Simulation summary

When In4Te2SeS (P3m1) ((0001) biaxial strain, ε = -1.5%) is calculated with PET-MAD-S 1.6+D3(BJ) (machine-learned potential), the volume per atom is 30.8 Å³/atom. We ran PBE on LiTlSnP2 (P-4m2) and found that its volume per atom is 27.5 Å³/atom.